Calculated properties

Q: What does GGA-PBEsol give for Pd2AuMg [P4_2/mmc] (at the lattice parameters of Pd2AuTl)?
A: The calculated band gap is 0.00 eV.

Q: What does RPA@r2SCAN give for GaB2NSb2 [P3m1]?
A: The E_form is 0.12 eV per atom.

Q: What does SevenNet-0 (machine-learned potential) give for Pb3Zn3Se5Te [P3m1]?
A: The V/N is 31.6 Å3/atom.

Task: estimate the r²SCAN result for Zr2CoNi [Amm2] (-3% uniaxial strain along [001], other dimensions held).
Answer: density of states within about 0.2 eV of the Fermi energy 0.799 states/eV per atom, mean magnitude of the group velocity on the Fermi surface 3.190 10⁵ m/s, E(ε) − E(0) 9.449 meV per atom and σ_uniaxial (tensile > 0) -6.182 GPa

Q: What does MACE-MPA-0 (machine-learned potential) give for MoPt2Co [Cmcm] (remark: without LO-TO splitting)?
A: The highest phonon wavenumber at q = 0 (without LO–TO splitting) is 197 cm⁻¹.

Q: What does r²SCAN give for RhPtAl2 [Fm-3m] (remark: doubtful: the cell is unstable against strain in DFT)?
A: The elastic stiffness coefficient c11 is 176.2 GPa, the elastic stiffness coefficient c12 is 228.5 GPa and the elastic stiffness coefficient c44 is 107.3 GPa.

Task: estimate the r²SCAN result for Rh2HgGa [P4_2/mmc].
Answer: calculated band gap 0.00 eV

Task: estimate the rev-vdW-DF2 result for HfSn2PtS8 [P3m1] (+2.4% biaxial strain in the (0001) plane).
Answer: V/N 22.5 Å3/atom